Simulation summary

transition-state theory on r2SCAN+rVV10 gives the reaction [C5H6O2]H* + HfCp(OMe)3 → [C5H6O2]Hf(C5H5)(OMe)2* + MeOH (HfCp(OMe)3 = (cyclopentadienyl)trimethoxohafnium) at a full inhibitor layer of acetylacetone (enol) (bound by Hacac → C5H7O2* + ½ H2; 2.5 per nm²) on Ru(0001) (clean surface) (1.57 nm² periodic slab, gas held at 10 Pa) (remark: not checked against measurements; with estimated vibrations) a log10 of the prefactor of the reaction from the adsorbed state in s⁻¹ at 250 °C of 8.4 and a log10 of the first-order rate constant for reaction of the adsorbed species, in s⁻¹, at 250 °C of 0.4.
HSE gives O_i in amorphous InGaZnO4 (at a site where it rests at charge 0 as a peroxide ion, with O bonded to In at 2.12 Å, In at 2.16 Å, and O bonded to In at 2.11 Å) (remark: a learned potential made the glass; not checked against measurements, and a related check on crystals missed; a single hole may be bound too weakly; one site in one model) an effective correlation energy U of -0.26 eV.